- cubic CoPd₆Cu in No. 225: DFT-r2SCAN K_0 175 GPa
- monoclinic Ba₄Pd in No. 10: r2SCAN+rVV10 K_0 11 GPa
- tetragonal ErHgIn₂ in No. 123: r2SCAN+rVV10 K_0 73 GPa
- triclinic Sb₁₇S₂₇ in No. 1: DFT-r2SCAN K_0 13 GPa
- Sc5MgCo4 in P4/mmm: DFT-r2SCAN K_0 79 GPa
- Ti2Sn in I4/mcm: DFT-r2SCAN K_0 100 GPa
- Sr5Si2N6 in P212121: DFT-r2SCAN K_0 83 GPa
- UTi4N4 in I4/m: DFT-r2SCAN K_0 208 GPa
- orthorhombic Cu₃Te₂Se in No. 44: r2SCAN+rVV10 K_0 69 GPa
- Hf2PtCu in P21/m: DFT-r2SCAN K_0 163 GPa
- rhombohedral Y₇Sc₂₄MoO₄₈ in No. 148: DFT-r2SCAN K_0 177 GPa
- famatinite-type In₃GaAs₄: r2SCAN+rVV10 K_0 63 GPa